{"compound": "interstitial C at the coincidence interface of CoAl(110) with Si-terminated 3C-SiC(111)", "system": "interfacial solute density of one atom per 0.90 nm², 8:11 surface cells in coincidence at 12.4°, SiC side strained by 3.1% and -3.3%", "method": "GGA-PBEsol", "remark": "not checked against measurements; an idealized interface, with no sites tried inside the SiC; the host has moments that may be an artifact; the interface was relaxed in a higher electronic state", "interstitial segregation energy from bulk CoAl at the lowest-energy segregation site (negative if exothermic) [eV]": -2.29}